1. hydrogen interstitial close to the amorphous Al2O3/amorphous InGa3Zn2O8 interface, depth of 0.9 Å in amorphous InGa3Zn2O8 from interface 1, 1 O neighbor(s) in charge state +1, 1 Ga and 1 Zn neighbor(s) in charge state -1: TASK (remark: one site in one model; shallow levels aren't counted; its depth differs with its charge) stable charge state at the a-InGa3Zn2O8 VBM 1 e, most stable charge state when EF lies at the CBM of a-InGa3Zn2O8 -1 e